{"formula": "ZnVN2 (zinc vanadium nitride)", "sg": "R-3m", "xc": "DFT (PBEsol)", "C13 [GPa]": 164.8, "C33 [GPa]": 413.4, "C44 [GPa]": 39.89, "Drude ħω_p (rms average over x, y and z) [eV]": 4.150, "in-plane Drude plasma frequency [eV]": 4.938, "unscreened plasma frequency along c [eV]": 1.699}